Calculated properties

DFT-PBEsol gives a neutral molybdenum-site vacancy (site 2 of 2) in Mo2Rh3Co3 in P-6m2, No. 187 (24-atom simulation cell) a density of states within about 0.4 eV of the Fermi energy of 1.007 states/eV per atom, a spin polarisation in the vicinity of the Fermi level of -22.62 %, a total spin moment per cell of 8.739 μ_B and a maximum spin magnetic moment on a single atom of 1.179 μ_B.
MS-PBEl predicts that Nb4V3MoCr16 in P-43m, No. 215 has a density of states within about 0.4 eV of the Fermi energy of 1.123 states/eV per atom.
MGGAC gives InMnTiS3 in Cmcm, No. 63 (remark: not the ground state; doubtful) a density of states within about 0.4 eV of the Fermi energy of 0.332 states/eV per atom, a spin polarisation in the vicinity of the Fermi level of -75.57 % and a maximum spin magnetic moment on a single atom of 4.151 μ_B.
BEEF-vdW predicts that CuSbSe in P2_13, No. 198 has a density of states within about 0.4 eV of the Fermi energy of 0.467 states/eV per atom.
r²SCAN+SOC gives Zr5AlSb3 in P6_3/mcm, No. 193 a density of states within about 0.4 eV of the Fermi energy of 0.434 states/eV per atom.
DFT-r2SCAN predicts that a neutral Y vacancy (site 1 of 4) in Y4ScSe7 in Cm (36-atom cell) has a density of states within about 0.4 eV of the Fermi energy of 0.020 states/eV per atom.
HSE12 predicts that Sr3AlO in Pm-3m, No. 221 has a density of states within about 0.4 eV of the Fermi energy of 0.548 states/eV per atom, a second-order elastic constant C11 of 36.24 GPa, a second-order elastic constant C12 of 46.38 GPa and a second-order elastic constant C44 of 37.44 GPa.
DFT-HSE06 gives a neutral Sc vacancy in Mg2Sc2Au2AgZn in P-4m2 (32-atom cell) a density of states within about 0.4 eV of the Fermi energy of 0.446 states/eV per atom.